Computed values

GGA-PBEsol run on a 2-atom Mn cluster on graphene, lowest form found, unreacted with the surface (remark: the same calculation in r2SCAN+rVV10 missed its lab check) finished: cluster binding energy per atom vs. separated adatoms on the surface (positive = bound) = 0.68 eV, energy cost of splitting off one atom as an isolated adatom = 1.36 eV, E_b = (E_slab + n E_atom − E_cluster/slab)/n = 1.16 eV
r²SCAN run on Zr-doped Σ5 (310)[001] symmetric tilt grain boundary of bcc Mo, one impurity atom per 0.78 nm² (remark: this method missed its lab check) finished: ΔE_seg for the most stable segregation site, bulk Mo substitutional reference (negative = attractive) = -0.47 eV
r2SCAN molecular dynamics run on hydrogen-terminated silicon (100)-(2×1) with singly capped dimer atoms, modified by adding 0.8 × 10¹⁴ cm⁻² of HF, recoil ejection of F from the surface, 1.18 nm² slab at 0 K, outermost F with 1 bond to substrate Si, launched at 7.33 eV along the outward normal, single run finished: force on F at 6.47 fs (positive back toward the surface) = 3.70 eV/Å, force on F at 13.98 fs (positive back toward the surface) = 3.20 eV/Å, force on F at 22.8 fs (positive back toward the surface) = 2.31 eV/Å, force on F at 33.3 fs (positive back toward the surface) = 1.27 eV/Å, force on F at 45.3 fs (positive back toward the surface) = 0.71 eV/Å, force on F at 60.3 fs (positive back toward the surface) = 0.31 eV/Å
harmonic transition-state theory on r2SCAN+rVV10//rev-vdW-DF2 run on the reaction Al(acac)(CH3)2* → Al(CH3)2* + acac* on Ru(0001), acac: acetylacetonate (remark: the same calculation in rev-vdW-DF2 missed its lab check on barriers; only an estimate, as no saddle converged; further bonds break past the saddle) finished: log10 of the reverse rate constant in s⁻¹ at 300 °C, per site at unit coverages = 9.0, log10 of the reaction probability per gas-surface collision at 300 °C = 0.0
a collision-limit estimate on ωB97M-V//PBE0-D3(BJ) run on the gas-phase reaction Mg(dmap)2 → Mg(dmap) + dmap, dmap: 1-dimethylamino-2-propoxo (remark: not checked against measurements) finished: log₁₀ of the upper-bound high-pressure-limit rate coefficient in s⁻¹ at 200 °C = -33.7, log₁₀ of the upper-bound high-pressure-limit rate coefficient in s⁻¹ at 300 °C = -24.0, log₁₀ of the upper-bound high-pressure-limit rate coefficient in s⁻¹ at 400 °C = -17.2
harmonic transition-state theory on optB88-vdW//rev-vdW-DF2 run on surface reaction SiF2I* → SiFI* + F* on the Si-terminated PtSi(011) surface (axes b < a < c) (remark: the same calculation in rev-vdW-DF2 missed its lab check on barriers) finished: log10(k_f/s⁻¹) at 200 °C = 6.2, log10(k_f/s⁻¹) at 300 °C = 7.3, log10(k_f/s⁻¹) at 400 °C = 8.1, log10 of the reverse rate constant in s⁻¹ at 300 °C, per site at unit coverages = 5.3
rev-vdW-DF2 run on reaction CH* → C* + H* on Si-terminated tetragonal WSi2(112) (remark: this method missed its lab check; the surface itself rearranges) finished: activation energy from the adsorbed reactant = 1.89 eV
r²SCAN run on Gd-doped wurtzite Al0.67Sc0.33N with Gd on 12.5% of cation sites, zero stress, single Al26Sc16Gd6N48 SQS, lowest-energy unconstrained switching path found, 48 f.u. reversed (remark: not checked against measurements) finished: ferroelectric switching energy barrier = 53.3 meV per formula unit
r2SCAN + T-matrix and Boltzmann transport run on α-Ga2O3 [R-3c], P on O's site, charge -1, no free-carrier scattering, 1e20 defects/cm³ (remark: this method missed its lab check on dopants that give free carriers; the defect's scattering is probably a little low) finished: average inverse relaxation time for phonon-defect scattering at 1.5 THz = 6.1 ns⁻¹, average inverse relaxation time for phonon-defect scattering at 2 THz = 31 ns⁻¹, average inverse relaxation time for phonon-defect scattering at 3 THz = 200 ns⁻¹, average inverse relaxation time for phonon-defect scattering at 4 THz = 130 ns⁻¹, average inverse relaxation time for phonon-defect scattering at 6 THz = 120 ns⁻¹, average inverse relaxation time for phonon-defect scattering at 8 THz = 160 ns⁻¹
r2SCAN+rVV10 on r2SCAN geometries run on Si0.5Ge0.5(100)-(2×1):Cl surface with one Cl bonded to each dimer atom, recoil ejection of Cl from the surface, Cl atom 0.11 Å below the topmost atom, with 1 Cl-Si bond to the surface, recoil along the outward surface normal, 1.22 nm² cell, 0 K (remark: not checked against measurements) finished: energy cost of removing a neutral chlorine atom with all atomic positions fixed = 4.20 eV
scalar-relativistic r2SCAN run on K + Ag system (two neutral atoms in free space), lowest-energy electronic state found finished: highest occupied molecular orbital energy at a separation of 2 Å = -3.64 eV, highest occupied molecular orbital energy at a separation of 2.2 Å = -3.65 eV, highest occupied molecular orbital energy at a separation of 2.4 Å = -3.62 eV
r2SCAN+rVV10 run on B-doped wurtzite AlN with B on 16.7% of cation sites, (0001) film, -2% biaxial strain, one Al40B8N48 SQS finished: Al effective coordination number = 4.0, mean bond length around Al = 1.858 Å, B effective coordination number = 3.8, mean bond length around B = 1.626 Å, N effective coordination number = 3.6, mean bond length around N = 1.794 Å
ωB97M(2) with measured sublimation enthalpies and rev-vdW-DF2's formation energy of the solid run on reaction 3 Rh(acac)3(g) + 8 SiH2I2(g) → Rh3Si4(s) + 4 SiI4(g) + 9 CH3CCH(g) + 9 CH2CO(g) + 7/2 H2(g) + 9 H2O(g), acac: acetylacetonate (remark: the same calculation in ωB97M-V missed its lab check) finished: enthalpy change of the reaction at 298 K = 19.19 eV
HSE run on SiO2/4H-SiC stack with (0001) and (000-1) interfaces, C atom (bonded to 1 C at 1.67 Å and 3 Si at 1.93 to 1.94 Å; bonded to the added C; 5.9 Å into the 4H-SiC from the interface at the C face (000-1) of 4H-SiC) at C on Si's site (charge 0; 6.4 Å into the 4H-SiC from the interface at the C face (000-1) of 4H-SiC) in a stack (remark: one small model of the interface) finished: C IAO charge (ground state) = -0.76 e
r²SCAN run on Cu [Fm-3m], As on Cu's site at the intrinsic stacking fault on (111) (remark: this method missed its lab check) finished: Δγ per 1% of sites (dilute random solution estimate) = -11.0 mJ/m²
r²SCAN run on gallium mononitride (GaN) [P6_3mc], intrinsic I_2 fault on the (0001) plane, electron concentration 2×10²⁰ cm⁻³ finished: expansion normal to the fault plane = 0.008 Å